Calculated properties

formula & space group & system & functional & remark & result \\
\hline
Ag3SbO4 & P4122 & - & r2SCAN meta-GGA & - & formation enthalpy -0.8 eV atom⁻¹ \\
CsAlGeO4 & Pna21 & - & HSE06 hybrid DFT & - & calculated VBM–CBM gap 5.8 eV \\
Zr$_{3}$MoSi$_{4}$O$_{16}$ & Pmm2 & - & HSE06 hybrid DFT & - & calculated band gap with SOC 2.05 eV \\
Sc3WRu4 & P4/mmm & - & r2SCAN meta-GGA & - & crystallographic density D$_{x}$ 9.42 g cm⁻³; crystal binding energy relative to isolated atoms 6.19 eV atom⁻¹; total DOS at the Fermi energy 0.299 per eV per atom \\
Gd$_{12}$Ga$_{4}$O$_{23}$ & Pm & - & r2SCAN meta-GGA & - & crystallographic density D$_{x}$ 7.58 g cm⁻³; energy relative to competing phases 33 meV per atom; crystal binding energy relative to isolated atoms 6.51 eV atom⁻¹ \\
LiSbSeS & Pnma & scheme: MBD-FI, parts: layers & HSE06+TS (on r2SCAN+rVV10's structures) & unreliable with an alkali metal & E$_{exf}$ (HSE06+TS) 53.8 meV/Å^2 \\
Sr$_{3}$Ca$_{3}$RhPd$_{2}$ & Pnma & (100) surface plane & r2SCAN meta-GGA & - & surface formation energy 0.7 J m⁻² \\
magnesium orthoborate (Mg$_{3}$(BO$_{3}$)$_{2}$) & Pnnm & - & r2SCAN+U, scaled to measurement & - & Mn²⁺ luminescence energy from r2SCAN+U 1.78 eV \\
cubic perovskite BaMoO$_{3}$ & Pm$\bar{3}$m & (110) surface plane & r2SCAN meta-GGA & - & WF 3.7 eV \\
Rh$_{2}$Au$_{2}$Hg$_{2}$Cd$_{3}$ & Cmmm & - & DFT (PBEsol) & - & bulk elastic modulus 121 GPa \\
CoPd$_{4}$B & I4/m & - & r2SCAN meta-GGA & - & crystallographic density D$_{x}$ 10.26 g cm⁻³; energy relative to competing phases 118 meV per atom; crystal binding energy relative to isolated atoms 4.64 eV atom⁻¹; total DOS at the Fermi energy 0.39 per eV per atom \\
ScGeSe$_{3}$ & P$\bar{3}$1m & (0001) surface plane & r2SCAN+rVV10 & - & VBM depth below vacuum 6.4 eV \\